Formula	Symmetry	Case	Method	Remark	Work function [eV]
ordered Hf0.5Ti0.5Te2	Imma	(110) face, film thickness 8.3 Å	WC	-	5.02
MgSnP	-	(100) film, about 9 Å thick (on the ordered crystal's own axes), with In for the outermost Mg	HSE06	doubtful: this k-mesh is coarse for a metal	4.29
ScIrO4	P21/c	(001) surface, 10.6 Å film	r2SCAN+rVV10	-	5.68
NbPd2	-	(110) slab, approx. thickness 9 Å, Hf instead of the outermost Nb	r²SCAN	-	4.31
Pd7InSb2As2	C2/m	(100) face, film thickness 8.1 Å	r²SCAN	-	4.54
TaRuSi	Pnma	(010) face, film thickness 5.8 Å	r²SCAN	-	4.68
MgMnGe	P4/nmm	(100) surface, 7.7 Å film	GGA-PBEsol	-	4.29
LaRhPdP2	-	(100) slab, thickness: approx. 8 Å, indexing: ordered cell, substitution: Y for outermost La	PBEsol+SOC	-	4.42